Calculated properties

DFT (r2SCAN) gives orthorhombic SnSiGe2 [Pmn2_1, orthorhombic] a highest zone-centre vibration of the computed cell of 387.9 cm⁻¹ and an energy of mixing from SnGe3 and SnSi3 in the Pmn21 structure of 4.824 meV/atom.
DFT (PBEsol) gives Mg2HgZn2Se5 [I-4m2] a mean electron effective mass of 0.10 m_e.
EAM (force field) predicts that tetragonal Ag8Al [I4/mmm, tetragonal] has a volume of 17 Å³/atom.
DFT (PBEsol) gives orthorhombic Ta2ZnAl [Amm2, orthorhombic] ((001)-plane biaxial strain: +1%) a volume of 16 Å³/atom.
DFT (r2SCAN) gives orthorhombic NaTlSeTe [I2_12_12_1, orthorhombic] a formation energy of -0.6 eV/atom.
PBEsol+DMFT gives orthorhombic CaRu2P2 [Fmmm, orthorhombic] a largest lasting moment of a d shell in the paramagnet of 0.046 μB, a largest instantaneous moment of a d shell of 1.413 μB and a mass enhancement of the quasiparticles of 1.073.
hybrid DFT (HSE06) predicts that rhombohedral CaPdLiZn [R3m, rhombohedral] has a density of states within about 0.2 eV of the Fermi level of 0.398 states/eV per atom and a mean Fermi velocity of 7.532 10⁵ m/s.
Experiment gives SiO2 (quartz, P3121) a band gap of 9.0 eV (approximate). CAM-B3LYP gives orthorhombic SiO2 (silicon dioxide) [Ima2, orthorhombic] a computed band gap of 10.4 eV.
hybrid DFT (HSE06) gives tetragonal BaMn2PAs [I4mm, tetragonal] (remark: doubtful: it relaxed to a cell whose proportions differ from the given one's by over 8%; without LO-TO splitting) a highest zone-center phonon frequency of 258 cm-1.
DFT (r2SCAN) gives ScPt2Si2 [C2/m] a density of 9.895 g/cm³, a mean distance to the nearest neighbour of 2.483 Å, a lattice constant a of 5.420 Å, a lattice constant b of 6.662 Å, a lattice constant c of 5.166 Å and a β of the conventional cell of 117.9 °.
optB88-vdW predicts that Cd3HgSe4 [R3m] has a formation energy of -0.5 eV/atom.
PET-OMAD-S (machine-learned potential) predicts that Sn5S4Se [I4/mmm] has an elastic constant C44 of 8.58 GPa, a Poisson's ratio (Hill average) of 0.323, a longitudinal speed of sound in a polycrystal of 3.974 km/s, a transverse speed of sound in a polycrystal of 2.033 km/s and an elastic Debye temperature of 234.6 K.